crystal & space group & method & result \\
\hline
tetragonal Ca3CdO4 & No. 139 & DFT (r2SCAN) & high-frequency dielectric constant 3.99; wavenumber of the lowest optical phonon at the Γ point 136 cm^-1; highest zone-centre phonon wavenumber with the longitudinal-optical (LO) correction 550 cm^-1 \\
Sc3O4F & Cmcm & DFT (r2SCAN) & high-frequency dielectric constant 3.55; wavenumber of the lowest optical phonon at the Γ point 107 cm^-1; highest zone-centre phonon wavenumber with the longitudinal-optical (LO) correction 813 cm^-1 \\
orthorhombic YAl2N3 & No. 36 & DFT (r2SCAN) & high-frequency dielectric constant 5.05; wavenumber of the lowest optical phonon at the Γ point 151 cm^-1; highest zone-centre phonon wavenumber with the longitudinal-optical (LO) correction 843 cm^-1; average frequency of the IR-active modes 278 cm^-1 \\
monoclinic NaAl(CN2)2 & No. 12 & B3LYP & high-frequency dielectric constant 3.05; wavenumber of the lowest optical phonon at the Γ point 168 cm^-1; highest zone-centre phonon wavenumber with the longitudinal-optical (LO) correction 2298 cm^-1 \\